{"compound": "Ba₃PdO (barium palladium oxide)", "space_group": "R-3c", "system": "(10-14) surface plane", "method": "r²SCAN+rVV10", "WF [eV]": 2.45}
{"compound": "BaAl2", "space_group": "Fd-3m", "system": "(111) surface", "method": "r²SCAN", "WF [eV]": 1.57}
{"compound": "LaPt", "space_group": "Pmma", "system": "(001) surface", "method": "r²SCAN+rVV10", "WF [eV]": 2.66}
{"compound": "intermetallic SrMg₂Pd", "space_group": "Cmcm", "system": "(130) surface plane", "method": "r²SCAN+rVV10", "WF [eV]": 3.26}
{"compound": "BaInSiH", "space_group": "R-3m", "system": "(0001) surface plane", "method": "r²SCAN+rVV10", "WF [eV]": 2.84}
{"compound": "CaCo₂Si₂ (calcium cobalt silicide)", "space_group": "I4/mmm", "system": "(001) surface plane, different cut, spin-unpolarized", "method": "r²SCAN", "WF [eV]": 1.93}
{"compound": "CaLa₂PtGe₂ (calcium lanthanum platinum germanide)", "space_group": "Cmcm", "system": "(010) surface plane", "method": "r²SCAN", "WF [eV]": 2.38}
{"compound": "BaAg₂As₂ (barium silver arsenide)", "space_group": "I4/mmm", "system": "(103) surface plane", "method": "PBE", "WF [eV]": 3.55}
{"compound": "C14 Laves phase YRe₂", "system": "(10-10) surface plane", "method": "PBE", "WF [eV]": 3.17}
{"compound": "intermetallic PtZn", "space_group": "Pm-3m", "system": "(110) surface plane", "method": "r²SCAN", "WF [eV]": 5.07}
{"compound": "NiZnSb", "space_group": "F-43m", "system": "(110) surface, no spin", "method": "PBE", "WF [eV]": 4.58}
{"compound": "Lu₄YON₄", "space_group": "I4/m", "system": "(100) surface plane", "method": "PBE", "WF [eV]": 2.06}